Calculated properties

- parallel bilayer of HfS2 on ZrS2 with its upper layer shifted 5/12 of the cell's long diagonal from AbC CaB stacking, sites lettered from the bottom, anions in capitals, strained to a common lattice, AbC AbC is at 1/3: r2SCAN+rVV10 (remark: not checked against measurements) ΔE relative to AbC AbC stacking 10.93 meV per unit cell, distance from the top atomic plane of the lower layer to the bottom atomic plane of the upper layer 3.079 Å, Δφ (electrostatic potential in vacuum, above minus below) 24.3 mV
- (2×1)-O/W(110) with 1/2 ML of O at 3-fold sites, full inhibitor layer of (dimethylamino)trimethylsilane (bound by SiMe3(NMe2) → SiC3H9* + C2H6N*), supercell area 1.70 nm², surface density 1.2 molecules per nm²: rev-vdW-DF2//r2SCAN+rVV10 (remark: r2SCAN+rVV10 missed its lab check on layers' densities and losses; sensitive to the site) average reaction energy per molecule -1.57 eV, reaction energy of putting back the most weakly held molecule -1.44 eV
- SiGe in F-43m, recoiling Ge atom, bonded to 4 Si, 144-atom cell at 0 K, kicked along [0.32 -0.48 1], 26° from pointing at a bonded neighbour, on a line that passes 1.1 Å from the Si atom 2.2 Å ahead, one trajectory after a recoil of 17.2 eV: r2SCAN molecular dynamics recoil atom displacement after 59.49 fs 2.47 Å, recoil atom displacement after 92 fs 3.19 Å, recoil atom displacement after 131.75 fs 3.51 Å, recoil atom displacement after 201.3 fs 2.85 Å, recoil atom displacement after 295.7 fs 1.69 Å, recoil atom displacement after 444.75 fs 0.11 Å
- gas-phase ligand exchange Ru(C2H5)Cp(CO)2 + Si2H6 → RuHCp(CO)2 + CH3CH2SiH2SiH3: r2SCAN-D4//ωB97X-D3(BJ) (remark: not checked against measurements; part of the path wasn't followed, so the barrier may be higher) enthalpy of activation at 298 K (singlet pathway, from separated reactants) 158.5 kJ/mol
- cubic Y₂O₃, substitutional As impurity at the Y site, substitutional site 8a, coordination number 6 with O ligands, mean bond length at the site 2.28 Å: HSE06 hybrid DFT (remark: the host's gap may be too narrow) (2+/0) charge transition level above the VBM 2.46 eV, (2+/0) charge transition level below the CBM 3.20 eV, (0/2-) charge transition level above the VBM 4.44 eV, (0/2-) charge transition level below the CBM 1.21 eV
- gaseous TaCl4(NEt2)⁺, doublet, cation of: tetrachloro(diethylamido)tantalum: ωB97X-D3(BJ) (remark: the ion is at best metastable) max. Hirshfeld spin on any one Cl atom 0.06, Hirshfeld ρ_spin(NEt2) 0.90
- pyridine adsorbed on bare TiN(100), adsorbed as the whole molecule, 0.86 per square nanometre: RPA@PBEsol//r2SCAN+rVV10 (remark: not checked against measurements) binding energy to the surface (negative if bound) -0.83 eV
- h-BN in P63/mmc, Pd on B's site: r2SCAN+rVV10 with HSE06 band edges highest stable charge q 1 e, lower end of the stable charge-state range -3 e
- initially unpassivated copper (111) surface with oxygen adsorbed to an areal density of 1.5 atoms/nm², reaction 1/2 O2(g) → O(surface), A = 0.66 nm² per surface cell: RPBE//r2SCAN+rVV10 (remark: r2SCAN+rVV10 missed its lab check) coverage-averaged reaction energy, 0 → this coverage -1.15 eV
- O vacancy holding two H in amorphous InGaZnO₄, site average, EF at the conduction-band edge, referenced to ½O₂ and ½H₂: DD-PBE0 (remark: a learned potential made the glass; not checked against measurements) formation energy of the defect in the +2 charge state 3.49 eV
- Cu substituting for one Ir atom 0.7 Å beneath the stepped Ir(211) surface: rev-vdW-DF2 (remark: this method missed its lab check on pure metals) substitutional energy of Cu at the Ir site (μ_Cu and μ_Ir from the pure solids) 0.02 eV, E_segr from a like site at 4.6 Å depth to this site (negative if exothermic) -0.57 eV
- gas-phase ion-pair formation e⁻ + RhMeCl2 → RhMeCl⁺ + Cl⁻ + e⁻: B2GP-PLYP-D3(BJ)//ωB97X-D3(BJ) (remark: not checked against measurements; a ground state's spin is unsure) 0 K thermochemical threshold energy 8.12 eV
- 7 at.% F-doped silica glass (SiOF) modeled as Si₃₆F₈O₆₈, reaction Si-O + HF → Si-F + H-O of one molecule with one Si-O bond, single typical site, bond length 1.62 Å, target Si coordination: 4 O, leaving O coordination: 2 Si, bond angle at O: 150°, evaluated for the reaction product: r2SCAN+rVV10 (remark: the glass is a bond-switching model) Si(attacked)–O(leaving) distance 3.10 Å, interatomic distance from the attacked Si center to the F of the reacting molecule 1.58 Å, internuclear distance r from the transferred H to the F of the attacking molecule 3.39 Å, distance between the leaving O and the transferred H 0.97 Å
- [PbF(OH)(H₂O)₂] (solvent: water), see-saw coordination, S = 0 state: ωB97M-V/SMD//B3LYP-D4 with no outer waters IAO charge on Pb 1.25 e, net charge on the F ligand from IAO population analysis -0.76 e, IAO charge per coordinated H2O (avg.) 0.09 e, IAO charge on the hydroxide ligand -0.67 e, intrinsic atomic orbital (IAO) charge of the most positive hydrogen 0.420 e
- gas-phase ion-pair formation e⁻ + iPr-amd → CH3CHNC(CH3)NCH(CH3)2⁺ + CH3⁻ + e⁻, parent molecule: the neutral radical of the N,N'-diisopropylacetamidinato ligand: ωB97M-V//ωB97X-D3(BJ) (remark: not checked against measurements) 0 K thermochemical threshold energy 9.05 eV
- V_N near the interfaces of SiO₂ on polar-terminated GaN, GaN (0001) Ga-face against SiO₂, interface 1, 3.9 Å into GaN, site bonded to 4 Ga: TASK (remark: one site in one model; not converged with the cell's size; the same calculation in HSE06 missed its lab check) (+3/+1) charge transition level above the VBM of GaN 0.03 eV
- Mo₄P₃ in Pnma: optB88-vdW//rev-vdW-DF2 (remark: not checked against measurements) harmonic Gibbs free energy of formation at 200 °C from solid Mo and black phosphorus -0.510 eV per atom, harmonic Gibbs free energy of formation at 300 °C from solid Mo and black phosphorus -0.508 eV per atom, harmonic Gibbs free energy of formation at 400 °C from solid Mo and black phosphorus -0.505 eV per atom
- O-deficient antipolar orthorhombic (Pbca) HfO₂ with 1.56% of the O sites vacant, uncompensated, epitaxially matched to polar-phase (001) at -2% in-plane biaxial strain, oriented to minimize its own energy, Hf₃₂O₆₃ cell: r2SCAN+rVV10 mean atomic charge of Hf from Bader analysis 2.69 e, mean atomic charge of O from Bader analysis -1.37 e
- CH₂N_ads → HCN_ads + H_ads on silicon-terminated Mo₃Si(110): rev-vdW-DF2 (remark: not checked against measurements) reaction energy for separately adsorbed reactants and products 0.60 eV
- gaseous RuI3, name: ruthenium triiodide: r2SCAN-D4//ωB97X-D3(BJ) electronic energy of the S = 5/2 state relative to the S = 3/2 state 0.15 eV, electronic energy of the S = 1/2 state relative to the S = 3/2 state 0.49 eV
- aqueous cleavage of the Sn-O bond of Sn(CH3)(OH)2-OSn(OH)2CH3 (a cluster model of a tin-oxo resist) by HF2⁻ with NH4⁺, microsolvated by 3 additional H2O, c(preassociated etchant) = 1 mol/L, entering ligand first adds to the metal center: LC-ωPBE-D3(BJ)/SMD//B3LYP-D4 (remark: this method missed its lab check; includes the metal's uptake of water; the metal may hold too few waters; forms with a further bridge, which can be much lower, were left out) ΔG of INT3 vs. separated reactants (bond intact, new ligand other than H2O on the metal, 25 °C) -40.3 kJ/mol, Gibbs free energy change at 25 °C on going from the separated reactants to transition state 4 (breaking of the Sn-O bond) -23.0 kJ/mol, ΔGPC relative to isolated reactants (T = 25 °C) -35.5 kJ/mol
- conversion of adsorbed CH₃C(O)CHCHC(CC)CC and adsorbed oxygen into adsorbed CH₂C(O)CHCHC(CC)CC and adsorbed OH on Ru(10-11): rev-vdW-DF2 (remark: this method missed its lab check; the barrier may be too low, as DFT didn't follow the whole path; the barrier may be far too high, as the path may not begin at the reactant's lowest pose) barrier height from the separately adsorbed reactants 1.32 eV
- ruthenium cluster (n = 6) on a monolayer WS₂ support, most stable configuration found, no reaction with the surface: rev-vdW-DF2 (remark: the same calculation in r2SCAN+rVV10 missed its lab check; rests on an intact structure that is metastable against reacting with the surface; its magnetic state differs between methods) E_frag (4 + 2 atoms, fragments adsorbed) 3.08 eV
- diffusion of the interstitial N along the Σ3 (112)[1-10] symmetric tilt grain boundary in CsCl-type NiAl: RPBE (remark: not checked against measurements) segregation energy referenced to the identical defect in bulk NiAl (negative values favor segregation) -0.61 eV
- gas-phase reaction [Sn(NEt2)2]2 → 2 Sn(NEt2)2: a collision-limit estimate on r2SCAN-D4//PBE0-D3(BJ) (remark: not checked against measurements) log10 of the upper limit to the high-pressure-limit rate constant (s⁻¹) at 200 °C 8.3, log10 of the upper limit to the high-pressure-limit rate constant (s⁻¹) at 300 °C 10.4, log10 of the upper limit to the high-pressure-limit rate constant (s⁻¹) at 400 °C 11.9
- amorphous In-Ga-Zn oxide (In:Ga:Zn = 3:1:2), O atom (bonded to 4 In; 2.96 Å from the defect) at an O vacancy holding one H (charge -1; as H on metal; the missing O was bonded to 3 In and 1 Zn; nearest metals In at 1.7 Å, In at 2.1 Å, In at 2.5 Å, In at 2.7 Å and Zn at 3.7 Å): LAK on r2SCAN geometries (remark: such values missed their lab check; a learned potential made the glass; it may ionize in a larger cell; metals trap two of the electrons, and in HSE06 such forms are almost never as stable as charge +1) NQCC C_Q for ¹⁷O 2.42 MHz
- gaseous CH2NH2, name: aminomethyl radical: B2GP-PLYP-D3(BJ)//ωB97X-D3(BJ) (remark: not checked against measurements; the ion is at best metastable) vertical detachment energy (VDE) of the anion 0.25 eV
- CoSi₂(111) without adsorbates, its outer trilayer consisting of one Co plane between two Si planes, surface Co atom (bonded to H and 7 Si; 0.5 Å below the adsorbate-free surface's top heavy atom) beside reacted HI (split into I (on Co and Si) and H (on Co)), adsorbate coverage of 0.91 per nm²: RPBE ΔSCF on r2SCAN+rVV10 geometries (remark: its lab check passed, but had no case like this; other products may be lower) cobalt 2p3/2 core-electron binding energy shift (ΔCEBE) from the same level in the substrate -0.05 eV
- gas-phase dissociative ionization e⁻ + S2 → S⁺ + S + 2 e⁻, parent molecule: disulfur: r2SCAN-D4//ωB97X-D3(BJ) (remark: not checked against measurements) 0 K thermochemical threshold energy 15.13 eV
- H-covered Si(001)-2×1, with one C atom just under the site, reaction PH3(g) + H* → PH2* + H2(g) (exchange with a surface group; the two bonds swap partners) at a surface Si atom, 2.36 nm² cell: r2SCAN+rVV10 zero-point vibrational contribution to the activation energy out of the adsorbed precursor state -0.09 eV, ZPE(TS) − ZPE(separated reactants) -0.05 eV, zero-point correction to E_ads before reaction 0.04 eV, ZPE correction to the reaction energy, separated reactants → separated products -0.11 eV
- Si-terminated tetragonal WSi₂(112) surface with one Si atom at 0.5 Å depth replaced by Ru: rev-vdW-DF2 (remark: this method missed its lab check on pure metals) substitutional energy of Ru at the Si site (μ_Ru and μ_Si from the pure solids) 0.58 eV, E_segr from a like site at 4.4 Å depth to this site (negative if exothermic) -1.82 eV
- MgO, missing O atom, charge +1, spin 1/2, about Oh symmetry, nucleus: O with 6 Mg at 2.08 to 2.14 Å, 2.08 Å from the atom with the most spin, mean of 12 alike: HSE06 hybrid DFT isotropic ¹⁷O hyperfine constant A_iso -13.9 MHz, uniaxial hyperfine constant b of the oxygen-17 nucleus (A∥ = a + 2b) -2.90 MHz, ¹⁷O nuclear quadrupole coupling e²Qq/h -0.57 MHz, electric field gradient asymmetry parameter 0.80, Voronoi spin population of the atom 0.019 electrons, Ns↑ − Ns↓ in the atom's PAW sphere 0.002 electrons